With r2SCAN ΔSCF, we obtain for the C-Ga pair (C_O–Ga_i) in β-gallium(III) oxide (charge +3, on the Ga site with 4 O at 1.84 to 1.87 Å and the O site with 3 Ga at 1.84 to 1.94 Å, atom: Ga with 3 O at 1.80 to 2.00 Å and 1 C at 1.91 Å, part of the defect) (remark: such values missed their lab check, which had only other elements) a core-level Ga 2p binding-energy shift (relative to the mean over Ga's sites in the perfect crystal) of 1.02 eV, an initial-state part of the Ga 2p shift (relative to the mean over Ga's sites in the perfect crystal) of 1.43 eV and a final-state (screening) part of the Ga 2p shift (relative to the mean over Ga's sites in the perfect crystal) of -0.41 eV.

With HSE06 ΔSCF on r2SCAN geometries, we obtain for a Ga atom (with a share of the trapped electrons; neighbours O at 1.86, 1.88 and 2.18 Å; nearest metal Zn at 2.44 Å; 1.67 Å from the defect) at an O vacancy holding one H (charge -1; as H on metal; the missing O was bonded to 1 In, 1 Ga and 2 Zn; nearest metals Ga at 1.7 Å, Zn at 1.9 Å, In at 2.4 Å, Zn at 2.5 Å and Ga at 3.5 Å) in a-InGaZnO4 (cooling rate 3 K/ps) (remark: not checked against measurements; a learned potential made the glass; it may ionize in a larger cell; metals trap two of the electrons, and in HSE06 such forms are almost never as stable as charge +1; without the cell's charged background, about 0.2 eV higher per unit of positive charge) a core-level Ga 2p binding-energy shift (relative to its element's mean in the defect-free film) of -0.98 eV.